We ran DFT (r2SCAN) on Zr₂NbVW₂ (C2/m, #12) and found that its density of states within about 0.4 eV of the Fermi level is 1.131 states/eV per atom, its highest zone-centre vibration of the computed cell is 303.9 cm⁻¹ and its energy of mixing from ZrNbW and ZrVW in the Imma structure is 6.349 meV/atom.